First-principles data

a shorted capacitor of polar (Pca21) Hf0.5Zr0.5O2 (001) between N-ended NbN(111) electrodes, 8 cation planes thick, ordered alloy, rock-salt NbN strained to fit the film, abrupt single-domain model, polarization counted from cubic fluorite; HSE06 band edges on the r2SCAN+rVV10 line-up (remark: this method missed its lab check; an electrode reconstructed); Φn (P pointing away from the interface) 2.48 eV; electron barrier Φe at the interface with positive bound polarization charge 3.90 eV; depth of the valence-band maximum below the electrode Fermi level (P away from the interface) 3.37 eV; p-type SBH (polarization into the interface) 1.95 eV
SiCl₂ adsorbed on the hydrogen-terminated Si₀.₅Ge₀.₅(100) surface with a (2×1) dimer reconstruction and a single H on each dimer atom, molecular adsorption, coverage 0.82 nm⁻²; ωB97M-V//r2SCAN+rVV10 (remark: not checked against measurements; one random arrangement of the alloy; at best metastable, as a reacted form is lower in r2SCAN+rVV10); E_ads (negative for stable adsorption) -0.55 eV